We ran DFT (PBEsol) on PtLi3 (space group Fm-3m, No. 225) and found that its lowest zone-center optical phonon frequency (negative if imaginary) is 202.9 cm-1.
We ran GFN1-xTB (tight binding) on ordered InP0.75As0.25 (space group P3m1, No. 156) and found that its lowest zone-center optical phonon frequency (negative if imaginary) is 28.93 cm-1.
When zirconia (ZrO2) (space group P42/nmc, No. 137) (-1% strain applied along the [100] axis) is calculated with DFT (PBEsol), the lowest zone-center optical phonon frequency (negative if imaginary) is 101.2 cm-1, the average ε_∞ is 5.591 and the n_avg (long-wavelength limit, mean over directions) is 2.365. As measured, ZrO2 (tetragonal, P42/nmc) has a refractive index of 2.05 (film, visible region, approximate). As measured, unstrained ZrO2 (tetragonal, P42/nmc) has an electronic permittivity of 4.9 (orientation average).
We ran PET-OMAD-S (machine-learned potential) on TiSiC2 (space group R3m, No. 160) and found that its lowest zone-center optical phonon frequency (negative if imaginary) is 159.0 cm-1.